1. amorphous Ga-Zn-O with Ga:Zn = 5:1, Ga atom (with a share of the trapped electrons; neighbours O at 1.92, 1.92, 1.93 and 2.33 Å; nearest metal Ga at 2.41 Å; 1.76 Å from the defect) at an O vacancy (charge 0; the missing O was bonded to 3 Ga and 1 Zn; nearest metals Ga at 1.4 Å, Ga at 1.8 Å, Zn at 2.6 Å, Ga at 2.8 Å and Ga at 3.5 Å): HSE06 on r2SCAN geometries (remark: such values missed their lab check; a learned potential made the glass; includes a lasting rearrangement of the glass) ⁷¹Ga quadrupolar coupling constant C_Q -20.1 MHz, η (EFG) 0.55
2. amorphous In-Ga-O with In:Ga = 1:5, Ga atom (bonded to 4 O; 2.46 Å from the defect) at an O vacancy holding two H (charge +2; as one H on metal and a hydroxyl; the missing O was bonded to 1 In and 2 Ga; nearest metals Ga at 1.8 Å, Ga at 1.9 Å, In at 2.5 Å, Ga at 3.2 Å and Ga at 3.6 Å): DFT-r2SCAN (remark: such values missed their lab check; a learned potential made the glass; the sign means little, as η is near 1) ⁷¹Ga quadrupolar coupling constant C_Q -15.8 MHz, η (EFG) 0.93